According to SCAN, BaAl₂SnO₆ in R3 (remark: doubtful: it includes the strain energy of another functional's geometry) has a formation energy from the elements of -2.70 eV atom⁻¹. According to PBE+D3(BJ), LiBiBr4 in C2/m has a formation energy from the elements of -1.22 eV atom⁻¹. At the PET-MAD-S 1.6 (machine-learned potential) level, InAlPAs in Pmm2 shows a formation energy from the elements of -0.51 eV atom⁻¹. According to SCAN, VNbO4 in P-4m2 (remark: doubtful: it includes the strain energy of another functional's geometry) has a formation energy from the elements of -2.67 eV atom⁻¹. According to TPSS, SnWS₂Se₂ in P3m1 (remark: doubtful: it includes the strain energy of another functional's geometry) has a formation energy from the elements of -0.28 eV atom⁻¹. According to GGA-PBE, Ag₅LiF₆ in P-3m1 has a formation energy from the elements of -1.26 eV atom⁻¹. According to r2SCAN meta-GGA, La₂Sn in P6₃/mmc has a formation energy from the elements of -0.69 eV atom⁻¹. According to rev-vdW-DF2, ZnSnS₂ in P-6m2 has a formation energy from the elements of -0.52 eV atom⁻¹. According to GGA-PBEsol, ZrTi2N3 in P-3m1 (remark: doubtful: it includes the strain energy of another functional's geometry) has a formation energy from the elements of -1.92 eV atom⁻¹. According to r2SCAN meta-GGA, Ga₇As₆Sb in R3m (remark: doubtful: it includes the strain energy of another functional's geometry) has a formation energy from the elements of -0.40 eV atom⁻¹. According to PET-OMat-S+D3(BJ) (machine-learned potential), MoSeTe in P-6m2 (P-6m2 order with 7% unlike pairs) has a formation energy from the elements of -0.46 eV atom⁻¹. At the GGA-PBE level, AuCuSnIn in P3m1 shows a formation energy from the elements of -0.13 eV atom⁻¹.